At the rVV10 level, an isolated sheet of V2F3Br3 (remark: doubtful) shows a work function of 5.84 eV.